Computed values

Crystal & Symmetry & System & Theory & Resistivity at 300 K [μΩ cm] & expt. \\
\hline
SrPt3Cu2 & P6/mmm & - & r²SCAN & 20 & - \\
SrAu2Cd & R-3m & at the lattice parameters of SrAu2In & GGA-PBEsol & 11 & - \\
Ti4NiCu & P4/mmm & - & r²SCAN & 32 & - \\
Zr2WIn & P4/mmm & - & r²SCAN & 35 & - \\
LaRu2GeSi & I4mm & - & r²SCAN & 18 & - \\
hcp Mg & - & -1.2% strain applied along the [11-20] axis & GGA-PBEsol & 4 & unstrained Mg (hcp, P63/mmc): resistivity 4.45 μΩ cm (polycrystal, 293 K) \\
Y3Ga & Pm-3m & - & GGA-PBEsol & 71 & - \\
ScHfW4 & F-43m & - & r²SCAN & 18 & - \\
LaPd4In2 & I4/mmm & - & GGA-PBEsol & 15 & - \\
SrAg2Zn & R3m & - & r²SCAN & 15 & - \\
ScTiZn & P4/nmm & - & GGA-PBEsol & 63 & - \\
Sc4As3S & Cmmm & - & GGA-PBEsol & 17 & - \\
BaLa2Se3 & P-3m1 & - & r²SCAN & 42 & - \\
Hf2MoIn & P4/mmm & - & GGA-PBEsol & 29 & - \\
HfZr3P2 & I4mm & - & r²SCAN & 38 & - \\
LaCuSi & I-4m2 & - & r²SCAN & 92 & - \\
MgRhZn & Imma & at the lattice parameters of MgAgZn & r²SCAN & 27 & - \\
LaNi2Ge & R-3m & - & GGA-PBEsol & 21 & - \\
SrMg2Ag4 & I4/mmm & - & r²SCAN & 11 & - \\
Ti2W3C2N3 & P-6m2 & - & r²SCAN & 88 & - \\
WIr2Ga & P4/mmm & at the lattice parameters of TaIr2Ga & GGA-PBEsol & 10 & - \\
BaPdAgCd & R3m & - & GGA-PBEsol & 18 & - \\
Hf3ZrCN3 & P4/mmm & - & GGA-PBEsol & 15 & - \\
B31 NiSi & - & (001) biaxial strain, ε = +4.5% & GGA-PBEsol & 12 & unstrained NiSi (Pnma): resistivity 14 μΩ cm \\